Computed values

Y3Sc2InN6 (space group C2/m), (100) surface, 15.0 Å film
functional: DFT-PBEsol
CBM depth below vacuum: 2.98 eV

MgCd$_{4}$S$_{3}$Te$_{2}$ (space group I$\bar{4}$m2), (100)-oriented surface, film 8.6 angstroms in thickness
functional: hybrid DFT (HSE06)
CBM depth below vacuum: 3.80 eV